DFT results

1. K4CdAs2 [R-3m]: r2SCAN+rVV10 Bader volume averaged over K sites 26.2 Å³, Bader volume averaged over Cd sites 41.8 Å³, Bader volume averaged over As sites 55.4 Å³
2. orthorhombic titanyl sulfate [No. 62]: DFT-r2SCAN Bader volume averaged over Ti sites 7.0 Å³, Bader volume averaged over S sites 3.4 Å³, Bader volume averaged over O sites 15.8 Å³
3. tetragonal IrNiSbO₆ [No. 102]: r2SCAN+U Bader volume averaged over Ni sites 8.4 Å³, Bader volume averaged over Ir sites 11.3 Å³, Bader volume averaged over Sb sites 9.3 Å³, Bader volume averaged over O sites 11.4 Å³
4. hexagonal LaAu₃(CN)₆·3H₂O [No. 193]: r2SCAN+rVV10 Bader volume averaged over La sites 17.8 Å³, Bader volume averaged over Au sites 24.5 Å³, Bader volume averaged over C sites 11.0 Å³, Bader volume averaged over O sites 17.4 Å³, Bader volume averaged over N sites 19.4 Å³, Bader volume averaged over H sites 2.0 Å³
5. tetragonal Zn₂AgFe [No. 123]: DFT-r2SCAN Bader volume averaged over Fe sites 12.9 Å³, Bader volume averaged over Ag sites 16.8 Å³, Bader volume averaged over Zn sites 13.4 Å³
6. hexagonal Al₃AgCa₂ [No. 194]: DFT-r2SCAN Bader volume averaged over Ca sites 14.5 Å³, Bader volume averaged over Ag sites 29.0 Å³, Bader volume averaged over Al sites 22.7 Å³
7. tetragonal FeMg₁₄CuO₁₆ [No. 123]: r2SCAN+U Bader volume averaged over Cu sites 9.3 Å³, Bader volume averaged over Mg sites 4.5 Å³, Bader volume averaged over Fe sites 8.3 Å³, Bader volume averaged over O sites 13.7 Å³
8. monoclinic zinc monoarsenide [No. 8]: DFT-r2SCAN Bader volume averaged over Zn sites 15.4 Å³, Bader volume averaged over As sites 25.9 Å³
9. orthorhombic MoNbB [No. 63]: DFT-r2SCAN Bader volume averaged over Nb sites 12.6 Å³, Bader volume averaged over Mo sites 16.5 Å³, Bader volume averaged over B sites 9.5 Å³
10. triclinic Mn₅SbP₆O₂₄ [No. 1]: r2SCAN+U Bader volume averaged over Mn sites 9.4 Å³, Bader volume averaged over Sb sites 8.7 Å³, Bader volume averaged over P sites 2.8 Å³, Bader volume averaged over O sites 15.4 Å³
11. YMoN3 [C2/c]: DFT-r2SCAN Bader volume averaged over Y sites 13.4 Å³, Bader volume averaged over Mo sites 11.8 Å³, Bader volume averaged over N sites 16.4 Å³
12. HfMo2 [P63/mmc]: DFT-r2SCAN Bader volume averaged over Hf sites 14.9 Å³, Bader volume averaged over Mo sites 19.4 Å³